TaTl3Se4 (I-43m)
functional: PBEsol
average sound velocity vm: 0.96 km/s
maximum sound velocity over all directions: 2.50 km/s
minimum sound velocity over all directions: 0.62 km/s
characteristic acoustic impedance of the polycrystalline material: 16.1 MRayl
Cahill–Watson–Pohl κL,min at room temperature: 0.23 W/m-K

UAsSe (P4/nmm)
functional: r2SCAN
remark: metallic, and in good metals electrons carry most of the heat
average sound velocity vm: 2.58 km/s
maximum sound velocity over all directions: 4.38 km/s
minimum sound velocity over all directions: 2.12 km/s
characteristic acoustic impedance of the polycrystalline material: 37.6 MRayl
Cahill–Watson–Pohl κL,min at room temperature: 0.57 W/m-K

AlPt2NaO6 (C2/m)
functional: r2SCAN+rVV10
average sound velocity vm: 2.27 km/s
maximum sound velocity over all directions: 6.70 km/s
minimum sound velocity over all directions: 1.35 km/s
characteristic acoustic impedance of the polycrystalline material: 30.3 MRayl
Cahill–Watson–Pohl κL,min at room temperature: 0.88 W/m-K

Al3RhGd2 (P63/mmc)
functional: PBE
remark: metallic, and in good metals electrons carry most of the heat
average sound velocity vm: 3.14 km/s
maximum sound velocity over all directions: 5.11 km/s
minimum sound velocity over all directions: 2.68 km/s
characteristic acoustic impedance of the polycrystalline material: 34.1 MRayl
Cahill–Watson–Pohl κL,min at room temperature: 0.74 W/m-K

U3CS2 (P-3m1)
functional: r2SCAN
remark: metallic, and in good metals electrons carry most of the heat
average sound velocity vm: 2.57 km/s
maximum sound velocity over all directions: 4.64 km/s
minimum sound velocity over all directions: 1.98 km/s
characteristic acoustic impedance of the polycrystalline material: 46.1 MRayl
Cahill–Watson–Pohl κL,min at room temperature: 0.64 W/m-K

Au5Ag3S4 (P-1)
functional: r2SCAN+rVV10
average sound velocity vm: 1.00 km/s
maximum sound velocity over all directions: 2.61 km/s
minimum sound velocity over all directions: 0.60 km/s
characteristic acoustic impedance of the polycrystalline material: 19.7 MRayl
Cahill–Watson–Pohl κL,min at room temperature: 0.28 W/m-K

GaHgLa (P63/mmc)
functional: PBEsol
remark: metallic, and in good metals electrons carry most of the heat
average sound velocity vm: 2.16 km/s
maximum sound velocity over all directions: 3.90 km/s
minimum sound velocity over all directions: 1.53 km/s
characteristic acoustic impedance of the polycrystalline material: 32.6 MRayl
Cahill–Watson–Pohl κL,min at room temperature: 0.47 W/m-K

CsNaCo4As4 (P4/mmm)
functional: PBEsol
remark: metallic, and in good metals electrons carry most of the heat
average sound velocity vm: 2.42 km/s
maximum sound velocity over all directions: 4.82 km/s
minimum sound velocity over all directions: 1.94 km/s
characteristic acoustic impedance of the polycrystalline material: 24.6 MRayl
Cahill–Watson–Pohl κL,min at room temperature: 0.64 W/m-K

CsHg4Bi3 (P4/mmm)
functional: PBE
remark: metallic, and in good metals electrons carry most of the heat
average sound velocity vm: 0.95 km/s
maximum sound velocity over all directions: 2.14 km/s
minimum sound velocity over all directions: 0.47 km/s
characteristic acoustic impedance of the polycrystalline material: 18.3 MRayl
Cahill–Watson–Pohl κL,min at room temperature: 0.19 W/m-K

Zn2Rh4CsP2 (P4/mmm)
functional: r2SCAN
remark: metallic, and in good metals electrons carry most of the heat
average sound velocity vm: 2.65 km/s
maximum sound velocity over all directions: 5.08 km/s
minimum sound velocity over all directions: 2.02 km/s
characteristic acoustic impedance of the polycrystalline material: 31.0 MRayl
Cahill–Watson–Pohl κL,min at room temperature: 0.68 W/m-K

NaClF2 (P3121)
functional: r2SCAN
average sound velocity vm: 1.59 km/s
maximum sound velocity over all directions: 4.12 km/s
minimum sound velocity over all directions: 0.83 km/s
characteristic acoustic impedance of the polycrystalline material: 8.8 MRayl
Cahill–Watson–Pohl κL,min at room temperature: 0.55 W/m-K

Ca2BN5 (C2/m)
functional: r2SCAN
average sound velocity vm: 2.62 km/s
maximum sound velocity over all directions: 8.72 km/s
minimum sound velocity over all directions: 1.08 km/s
characteristic acoustic impedance of the polycrystalline material: 12.5 MRayl
Cahill–Watson–Pohl κL,min at room temperature: 0.86 W/m-K